the Rh(acac)3* → Rh(CH3C(O)CHC(CH2)O)(acac)2* + H* step on rhodium (211) bearing 0.6 adsorbed CH3 per nm² (1.78 nm² cell, acac: acetylacetonate) was studied in harmonic transition-state theory on rev-vdW-DF2 (remark: this method missed its lab check on clean surfaces' barriers; any barrier to entering the layer is left out; may be too fast, as any rise to the separated fragments isn't counted), where its log10 of the reactive sticking probability at 300 °C, assuming no blocking by the layer equals 0.0.

the reaction CO* → C* + O* on Mo(110) precovered with 2.3 acac per nm² (1.75 nm² cell, acac: acetylacetonate) was studied in harmonic transition-state theory on rev-vdW-DF2 (remark: this method missed its lab check on clean surfaces' barriers; the layer has a lower arrangement that the search missed; any barrier to entering the layer is left out), where its log10 of the reactive sticking probability at 300 °C, assuming no blocking by the layer equals 0.0.